First-principles data

crystal  space group  system  theory  remark  result
Y3RhPd2Ga3  P-62m  -  rVV10  doubtful: it includes the strain energy of another functional's geometry  formation energy -0.84 eV/atom
(010)-oriented Pb$_2$CdS$_2$Se surface  #1  8.4 Å thick layer  optB88-vdW  -  electron affinity 3.79 eV
Ni2In3  P-3m1  Y substituting for In (6-fold site), 1 in 18  GGA-PBEsol  -  density of states within about 0.4 eV of the Fermi level 0.352 states/eV per atom
TiS2  -  Ta substituting for Ti in a sheet, 25% Ta  r²SCAN  -  height between the outermost atoms 2.885 Å; mean distance from the doped site to its 6 nearest neighbours 2.449 Å; change in area per atom -0.611 %
(010)-oriented Zr$_3$Ti$_2$N$_5$ surface  #71  4.4 Å thick layer  HSE12s  -  calculated band gap 0.00 eV
Ga$_3$Al$_2$NP$_4$  -  (010) surface slab, ≈8-Å-thick layer with the outermost P substituted by Sb, indices in the ordered crystal's lattice basis  HSE  -  calculated band gap 1.62 eV
Co5Ni4  I4/mmm  -  GGA-PBEsol  -  density of states within about 0.4 eV of the Fermi level 1.100 states/eV per atom; spin polarisation near the Fermi level -59.41 %; largest spin moment on one atom 1.675 μB
(001)-oriented CoPd$_2$ surface  #139  5.5 Å thick layer  HSE  -  density of states within about 0.2 eV of the Fermi level 0.276 states/eV per atom; spin polarisation near the Fermi level -12.20 %; largest spin moment on one atom 2.472 μB
(110)-oriented HfNbMn$_2$ surface  #123  8.7 Å thick layer  HSE  -  magnetic moment 0.93 μB/atom
KNaPdS$_2$  #36  -  PET-OMAD-S (machine-learned potential)  -  bulk modulus 37 GPa
Nd$_2$CuZn$_4$Ga$_3$  #115  -  HISS  -  calculated band gap 0.00 eV
Ta$_3$NbN$_5$  #8  -  r²SCAN  -  density of states within about 0.4 eV of the Fermi level 0.186 states/eV per atom; energy of mixing from Ta4N5 and Nb4N5 in the I4/m structure -9.393 meV/atom
(100)-oriented LaNiGe surface  #129  4.2 Å thick layer  mBEEF  -  work function 2.73 eV
(110)-oriented Ti$_3$MoGa$_2$ surface  #123  11.3 Å thick layer  GGA-PBEsol  -  work function 4.52 eV
TaN  #189  N-site Cl (ClN), 1 in every 18 substituted  GGA-PBEsol  -  substitution energy 6.34 eV
Zr2Rh2Ag  P4/mbm  (100) surface, 11.2 Å film  GGA-PBEsol  doubtful  density of states within about 0.2 eV of the Fermi level 0.863 states/eV per atom